## monoclinic CoRh(001) surface (space group C2/m, #12), 15.8 Å film
DFT (LDA) results
electronic DOS in a window of about ±0.2 eV centered on the Fermi energy: 1.552 states/eV per atom
spin polarization ratio near the Fermi energy: -3.15 %
largest single-site spin moment (m_max): 1.747 μ_B

## Fe2CoNi (space group Pmmm)
DFT (LDA) results
electronic DOS in a window of about ±0.2 eV centered on the Fermi energy: 1.631 states/eV per atom
average electron speed at the Fermi level: 2.023 10⁵ m/s
spin polarization ratio near the Fermi energy: 35.77 %
largest single-site spin moment (m_max): 1.697 μ_B